DFT results

[r2SCAN+rVV10] amorphous InGaZnO₄ surface with 6.9 OH groups per nm², band of the symmetric Sn-C stretch of CH3 bonded to Sn (one mode per cell) at the reacting site after the step O-SnMe3* + H2O → O-SnMe2(OH)* + CH4 (earlier: SnMe4 binds at O-H and loses Me as CH4), 1.2 nm² cell (remark: one small patch, and a learned potential made the glass; the product may have lower forms): average length of the stretching bonds = 2.131 Å, Cartesian force constant of the bonded pair projected onto the bond axis = 11.2 eV/Å²
[PBEsol] otherwise H-covered Si(110), band of the As-H stretch of AsH2 bonded to Ge (one mode per cell) at the reacting site after the step AsH3(g) → AsH2* + H* (at two bonded surface atoms (bare Ge and bare Ge)), 1.3 nm² cell (remark: the product may have lower forms): average length of the stretching bonds = 1.529 Å
[rev-vdW-DF2] OH-covered monoclinic HfO₂(1̄11) (2.3 terminal OH nm⁻², 2.3 bridging OH nm⁻²), band of the Mo-O stretch of O bonded to Mo (the higher in wavenumber of 2 such; one mode per cell) at the reacting site after the step O-H* + MoOCl4 → O-MoOCl3* + HCl, 1.3 nm² cell (remark: other bonds also changed, which the equation doesn't show; the product may have lower forms): average length of the stretching bonds = 1.689 Å
[rev-vdW-DF2] α-cristobalite SiO₂(101) with a single-silanol density of 4.9 nm⁻², band of the Si-O stretch of OH bonded to Si (one mode per cell) at the reacting site after the step Hf-O-H* + Ti(OMe)4 → Hf-O-Ti(OMe)3* + MeOH (earlier: HfCl4 binds at O-H and loses Cl as HCl, then H2O replaces the grafted group's Cl with OH, releasing HCl (three times)), 1.6 nm² cell (remark: the product may have lower forms): average length of the stretching bonds = 1.629 Å